First-principles data

According to DFT (r2SCAN), amorphous Al73Zr27 oxynitride with 20% N (remark: a learned potential made the glass) has a static dielectric constant of 13.4.